Computed values

underdense amorphous InGaZnO4 of density 5.53 g/cm³, Zn atom (bonded to 4 O; 3.48 Å from the defect) at an O vacancy holding two H (charge 0; as two H on metals; the missing O was bonded to 2 In, 1 Ga and 1 Zn; nearest metals Ga at 1.7 Å, Zn at 2.1 Å, In at 2.5 Å, In at 2.8 Å and Ga at 2.9 Å) by r2SCAN (remark: not checked against measurements; a learned potential made the glass; with the core hole its sign may differ) => initial-state ΔBE(Zn 1s) vs. the Zn mean in the defect-free film -0.06 eV, initial-state contribution to the Zn 1s binding energy shift, referenced to the same atom with no defect present -0.04 eV